When I substituting for Se (5-fold site) in KZrSe2F (space group P21/m) (1 in 16) is calculated with DFT-r2SCAN, the calculated widest band gap in the vicinity of the Fermi level is 1.533 eV and the calculated E<sub>LUMO</sub> − E<sub>HOMO</sub> is 0.000 eV.
When the (010) facet of orthorhombic MgTiAu<sub>4</sub> (space group Cmmm, #65) (4.3 Å thick film) is calculated with DFT-r2SCAN, the work function is 4.8 eV.
When titanium substituting for yttrium (site 1 of 3) in triclinic Y<sub>6</sub>NiI<sub>10</sub> (space group P-1, #2) (1/12 substitution) is calculated with DFT-r2SCAN, the substitutional energy is 1.9 eV.
When monoclinic Zr<sub>5</sub>Sc<sub>3</sub>Fe<sub>2</sub>Co<sub>6</sub> (space group C2, #5) is calculated with DFT-r2SCAN, the calculated energy gap is 0.0 eV.
When the (100) facet of tetragonal CaTaIr (space group P4/nmm, #129) (11.1 Å thick film) is calculated with BEEF-vdW (remark: doubtful: it includes the strain energy of another functional's geometry), the surface formation energy is 1.6 J/m^2.
When Pb substituting for Ge in HfGeO4 (space group I41/a) (1 in 4) is calculated with DFT-HSE06, the substitutional energy is 3.9 eV.
We ran DFT (LDA) on a sheet of monoclinic Hf<sub>4</sub>PtS<sub>10</sub> (space group C2/m, #12) (2 monolayers) and found that its valence band maximum below the vacuum level is 6.4 eV.
We ran DFT-r2SCAN on a neutral titanium vacancy defect (next to 6 C) in rhombohedral Ti<sub>4</sub>C<sub>3</sub>O (space group R-3m, #166) (32-atom simulation cell) and found that its D(E) averaged from about 0.4 eV below to about 0.4 eV above E<sub>F</sub> is 0.199 states/eV per atom.
We ran DFT-HSE06 on Ce4CuPt3In2 (space group Amm2) (remark: doubtful: the average over energy may be far from the value at the Fermi level itself, and can even change the other way) and found that its D(E) averaged from about 0.4 eV below to about 0.4 eV above E<sub>F</sub> is 1.075 states/eV per atom.
We ran HISS on the (010) facet of orthorhombic FeCo<sub>5</sub>Al<sub>6</sub> (space group Cmmm, #65) (12.0 Å thick film) and found that its work function is 4.7 eV.
When platinum substituting for iridium in tetragonal SrIr<sub>2</sub>Ge<sub>2</sub> (space group I4/mmm, #139) (1/10 substitution) is calculated with AM05, the D(E) averaged from about 0.4 eV below to about 0.4 eV above E<sub>F</sub> is 0.310 states/eV per atom.
When titanium substituting for yttrium in rhombohedral Y<sub>3</sub>InO<sub>6</sub> (space group R-3, #148) (1/12 substitution) is calculated with DFT-HSE06, the cell parameter a is 9.442 Å, the c-axis lattice parameter is 10.99 Å, the average of the 6 shortest interatomic distances from the doping site is 2.153 Å and the lattice volume change on a per-atom basis is -1.715 %.
We ran MS0 on Ge substituting for P in TaPO5 (space group P4/nmm) (1 in 8) (remark: doubtful: it includes the strain energy of another functional's geometry) and found that its substitutional energy is 4.9 eV.
When a neutral palladium vacancy defect in tetragonal Pt<sub>4</sub>Pd<sub>4</sub>Bi (space group I4/mmm, #139) (27-atom simulation cell) is calculated with DFT-r2SCAN, the mean outward displacement of first-shell atoms from the defect site is -0.047 Å and the maximum host-atom displacement is 0.120 Å.
When Sr2PtNiO6 (space group R-3) is calculated with DFT-PBEsol, the ΔE<sub>f</sub> is -1.6 eV per atom.
We ran DFT-r2SCAN on the (110) facet of tetragonal Ti<sub>3</sub>NbRu<sub>4</sub> (space group P4/mmm, #123) (10.8 Å thick film) and found that its mean nearest-neighbour distance is 2.596 Å, its separation of the film's two opposite outermost atomic planes is 9.073 Å and its smallest interatomic separation is 2.472 Å.
We ran DFT-HSE06 on the (001) facet of orthorhombic Sr<sub>2</sub>Pb (space group Pnma, #62) (5.0 Å thick film) (remark: doubtful: the run may have ended in a false, metastable or unconverged electronic or spin state) and found that its EA is 2.4 eV.
We ran DFT-HSE06 on neutral silicon on the rhodium site in orthorhombic NbRhSi (space group Pnma, #62) (24-atom host supercell, chemical potentials taken from the elemental phases) (remark: doubtful: it includes the strain energy of another functional's geometry) and found that its E<sub>form</sub> is 2.3 eV.
We ran DFT (LDA) on a neutral aluminum vacancy defect in hexagonal Ni<sub>3</sub>Al (space group P6<sub>3</sub>/mmc, #194) (24-atom simulation cell) and found that its D(E) averaged from about 0.4 eV below to about 0.4 eV above E<sub>F</sub> is 1.125 states/eV per atom, its spin polarisation of the electronic states near the Fermi level is -35.83 %, its total magnetization of the cell is 5.335 μB and its highest spin moment of any atom is 0.338 μB.
When the (111) facet of cubic Sc<sub>3</sub>Ga (space group Pm-3m, #221) (10.0 Å thick film) is calculated with DFT-HSE06, the work function is 3.7 eV.
When a neutral bromine vacancy defect in a sheet of YHBrI (36-atom simulation cell) is calculated with DFT-r2SCAN (remark: doubtful), the EA is 3.2 eV.
When the (110) facet of tetragonal TaPt<sub>2</sub> (space group I4/mmm, #139) (11.9 Å thick film) is calculated with DFT-r2SCAN, the work function is 4.9 eV.
We ran DFT-HSE06 on a (10-11) film of Fe<sub>3</sub>SnGe (~8 Å thick, indexed on the ordered crystal's axes, outermost Fe replaced by Ru) and found that its D(E) averaged from about 0.2 eV below to about 0.2 eV above E<sub>F</sub> is 0.394 states/eV per atom, its spin polarisation of the electronic states near the Fermi level is -6.30 % and its highest spin moment of any atom is 2.958 μB.
As measured, GaSb (F-43m) has a work function of 4 eV (single crystal, (100) face, p-type). When the (100) facet of tetragonal GaSb (space group I-4m2, #119) (8.2 Å thick film) is calculated with DFT-PBEsol, the work function is 4.5 eV.
We ran MACE-MPA-0 (machine-learned potential) on the (010) facet of monoclinic Ca<sub>3</sub>Ni<sub>2</sub>Ga<sub>3</sub> (space group C2/m, #12) (4.1 Å thick film) and found that its surface formation energy is 0.8 J/m^2.
We ran DFT-PBEsol on a substitutional lead atom in cubic Rh (space group Fm-3m, #225) (1/27 substitution) and found that its substitutional energy is 1.0 eV.
We ran PET-MAD-S 1.6 (machine-learned potential) on arsenic substituting for tungsten in D019 WIr<sub>3</sub> (1/6 substitution) and found that its substitutional energy is 2.1 eV.
When tetragonal ordered Zr<sub>0.75</sub>Ti<sub>0.25</sub>AuIn<sub>2</sub> (space group I4/mmm, #139) is calculated with vdW-DF2 (remark: doubtful: it includes the strain energy of another functional's geometry), the ΔE<sub>f</sub> is 0.0 eV per atom.
When Zn substituting for In in Ni2AuIn2 (space group P4/mbm) (1 in 12) is calculated with PET-MAD-S 1.6 (machine-learned potential), the substitutional energy is 0.3 eV.
We ran DFT-r2SCAN on the (010) facet of orthorhombic HfPtSi<sub>2</sub> (space group Pmn2<sub>1</sub>, #31) (11.4 Å thick film) and found that its mean nearest-neighbour distance is 2.494 Å, its separation of the film's two opposite outermost atomic planes is 10.65 Å and its smallest interatomic separation is 2.349 Å.
When the (311) facet of L12-ordered Fe<sub>3</sub>Pt (4.4 Å thick film) is calculated with DFT-HSE06 (remark: doubtful: it includes the strain energy of another functional's geometry), the surface formation energy is 1.9 J/m^2.
We ran DFT-HSE06 on hafnium substituting for zirconium in tetragonal ScZr<sub>2</sub>Al (space group P4/mmm, #123) (12.5% Hf substitution) and found that its D(E) averaged from about 0.4 eV below to about 0.4 eV above E<sub>F</sub> is 0.840 states/eV per atom.